When an O atom (bonded to 1 In and 2 Ga; 2.88 Å from the defect) at interstitial H (charge -1; as H on metal; nearest metals Zn at 1.9 Å, In at 1.9 Å, Ga at 2.6 Å, In at 2.8 Å and Zn at 2.8 Å) in non-crystalline In–Ga–Zn oxide with [In]:[Ga]:[Zn] = 1:3:2 is calculated with HSE06 on r²SCAN geometries (remark: such values missed their lab check; a learned potential made the glass; usually not the lowest form at this charge; includes a lasting rearrangement of the glass), the quadrupole coupling C_Q of ¹⁷O is 4.67 MHz.
We ran HSE06 on r²SCAN geometries on an O atom (bonded to 4 In; 3.27 Å from the defect) at interstitial H (charge -1; as a hydroxyl; nearest metals In at 2.3 Å, In at 2.5 Å, Zn at 2.5 Å, In at 2.6 Å and In at 2.8 Å) in amorphous In-Ga-Zn oxide (In:Ga:Zn = 4:2:3) (remark: such values missed their lab check; a learned potential made the glass; metals trap two of the electrons, and in HSE06 such forms are almost never as stable as charge +1) and found that its quadrupole coupling C_Q of ¹⁷O is -1.98 MHz.